Compound  Space group  Functional  Remark  Result
LaGe  Pnma  HISS  -  density of states within about 0.2 eV of the Fermi energy 0.616 states/eV per atom
ordered Hg0.5Zn0.5Se  Pmn21  hybrid DFT (HSE06)  doubtful  directionally averaged hole effective mass (harmonic mean) 0.206 m₀
In3Ti3AlAs7  R3m  MACE-MPA-0 (machine-learned potential)  -  bulk modulus K 49 GPa
LiTiPtIn  F-43m  PET-OMat-S (machine-learned potential)  without LO-TO splitting  highest phonon wavenumber at q = 0 (without LO–TO splitting) 374 cm-1
Cs2Pb2O3  R-3m  DFT (LDA)  -  bulk modulus K 27 GPa
Mg3Pb3Se5Te  P3m1  DFT (PBEsol)  -  electron effective mass m* 0.56 m₀
TaWRu3  Cmcm  PET-MAD-S 1.6 (machine-learned potential)  -  G_VRH 47.23 GPa; Hill-averaged Young's modulus 132.2 GPa; polycrystalline Poisson's ratio ν (Hill average) 0.400; polycrystalline longitudinal sound velocity 4.418 km s⁻¹; vt (polycrystal) 1.807 km s⁻¹; Debye temperature derived from elastic moduli 245.1 K
AlB5P5As  Pm  HISS  -  atomic volume 13.1 Å³ per atom